We ran DD-RSH-CAM on a missing Se atom (v_Se) in tetragonal BeCd4Se5 in I-4 (Wyckoff 2c, x = 0, y = 0.5, z = 0.25) and found that its trap level Et − Ev (2+/0) is 1.46 eV and its trap depth Ec − Et (2+/0) is 0.99 eV.
When the (110) surface plane of cubic TaFeBa2O6 in Fm-3m (terminated by a half layer of O over Ba2FeTaO2) is calculated with r2SCAN+U, the shift of the outer O atoms toward the vacuum, relative to the slab midplane is -0.11 Å.
We ran hybrid DFT (HSE06) on F on S's site in Mg2SeS in P3m1 and found that its trap level Et − Ev (+/0) is 3.06 eV, its trap depth Ec − Et (+/0) is 0.79 eV, its trap level Et − Ev (0/-) is 3.32 eV and its trap depth Ec − Et (0/-) is 0.54 eV.
When Sb on Te's site in In6TeO12 in R-3 is calculated with r2SCAN with HSE06 band edges, the trap level Et − Ev (0/-) is 0.90 eV and the trap depth Ec − Et (0/-) is 1.97 eV.
We ran r2SCAN+rVV10 on a random alloy of Sc2Te0.75Se2.25 in Fddd and found that its volume per atom is 25.3 Å3/atom.
When Fe2BeSi in I4/mmm is calculated with DFT (r2SCAN), the net magnetization is 0.00 Bohr magnetons per atom.
When Mg on the Dy site (Mg_Dy) in C-type Dy2O3 (on the 8a site, fractional coordinates 0, 0, 0) is calculated with DD-RSH-CAM (remark: further charges may be stable; 4f levels left out), the trap level Et − Ev (2+/+) is 1.88 eV, the trap depth Ec − Et (2+/+) is 5.03 eV, the trap level Et − Ev (+/-) is 2.10 eV and the trap depth Ec − Et (+/-) is 4.81 eV.
We ran r2SCAN+rVV10 with HSE06 band edges on the H interstitial (H_i) in monoclinic Sn2InBi3Se8 in C2/m (optimal growth conditions for forming the defect) and found that its defect formation energy at the valence band maximum (q = +1) is 0.76 eV, its defect formation energy at the valence band maximum (q = 0) is 1.41 eV and its defect formation energy at the valence band maximum (q = -1) is 2.46 eV.
When Mo on the Ta site (Mo_Ta) in orthorhombic Pt3Ta2Se8 in Pbam is calculated with r2SCAN with HSE06 band edges (remark: further charges may be stable), the number of unpaired electrons per defect of charge +1 is 0.00 and the number of unpaired electrons per defect of charge 0 is 1.
When Eu on the Zn site (Eu_Zn) in tetragonal GaZn2PN4 in I-4 (Wyckoff 2c, x = 0, y = 0.5, z = 0.25) is calculated with r2SCAN with HSE06 band edges, the 300 K emission peak width (FWHM) for capture of a CBM electron by the +1 charge state is 0.43 eV.
We ran r2SCAN with HSE06 band edges on double perovskite MoZnBa2O6 (remark: only lower bounds) and found that its p-type doping limit above the VBM is 1.99 eV and its n-type Fermi-level limit below the conduction band edge is -0.10 eV.
We ran DFT (r2SCAN) on the (101) surface plane of tetragonal Al8Fe4Ca in I4/mmm (terminated by Al over Al and Fe2Al2) and found that its WF is 4.23 eV.